Computed values

formula  space group  system  theory  remark  result
trigonal Hf2TiSnS8  P3m1, #156  neutral Sn-on-Hf antisite (site 2 of 2), 36-atom supercell, elemental reference states  r²SCAN+D3(BJ)  -  formation energy 4.43 eV
tetragonal ordered HgSe0.5Te0.5  P-4m2, #115  substitutional Cl on the Te site, x_Cl = 25%  vdW-DF3-opt1  -  computed gap between filled and empty levels 0.000 eV
cubic TiAuAl  F-43m, #216  -  DFT-r2SCAN  -  longitudinal speed of sound in a polycrystal 5.133 km/s; transverse speed of sound in a polycrystal 2.759 km/s; elastic Debye temperature 346.0 K
hexagonal LaAuAs  P63/mmc, #194  -  N12  doubtful: it includes the strain energy of another functional's geometry  formation energy -0.93 eV per atom
monoclinic MgAlSbTe  Cm, #8  -  DFT-HSE06  -  volume 31.4 Å³ per atom
CaAl2Se4  -  (100)-oriented film, roughly 7 angstroms thick, using the ordered phase's crystallographic axes, outermost selenium atoms replaced by tellurium  HISS  -  ionization potential 6.73 eV
monoclinic In5GaSb6  C2, #5  -  DFT-HSE06  doubtful: it includes the strain energy of another functional's geometry  formation energy -0.23 eV per atom
monoclinic ordered Mg0.375Cd0.25Zn0.375S  Pm, #6  substitutional Ga on the Mg site (site 3 of 3), 1/6 substitution  DFT (LDA)  doubtful: it includes the strain energy of another functional's geometry  substitution energy 2.73 eV
orthorhombic Sr4Pd8Bi3Sb  Fmm2, #42  -  r²SCAN+SOC  doubtful: it includes the strain energy of another functional's geometry  energy of mixing from SrPd2Bi and SrPd2Sb in the Pmmn structure 0.215 meV/atom
trigonal YIr2O6  P-31m, #162  -  DFT-r2SCAN  not the ground state  net magnetic moment 0.33 μB per atom
MgCd5Hg2Te8  Pm  -  v2-sregTM  -  density of states within about 0.4 eV of the Fermi level 0.345 states/eV per atom
orthorhombic BaPb4S5  Immm, #71  -  DFT-r2SCAN  -  formation energy -1.02 eV per atom
Au3In  -  (001) film, about 10 Å thick, with Sb for the outermost In  DFT-PBEsol  doubtful  density of states within about 0.2 eV of the Fermi level 0.329 states/eV per atom
monoclinic CaY2ZrP4  P2/m, #10  substitutional Ti on the Zr site, 1/4 substitution  MS-B86bl  doubtful: it includes the strain energy of another functional's geometry  substitution energy 1.28 eV
rhombohedral Pt3Se4  R-3m, #166  neutral Pt monovacancy (next to 6 Se), periodic cell with 28 atoms  DFT-HSE06  -  density of states within about 0.4 eV of the Fermi level 0.330 states/eV per atom
pyrochlore Ca2Ta2O7  -  substitutional Ge on the O site (next to 4 Ca), 1/28 substitution  DSH  -  computed widest gap near the Fermi level 2.919 eV; computed gap between filled and empty levels 1.428 eV; net spin moment of the cell 2 μB; largest spin moment on one atom 0.813 μB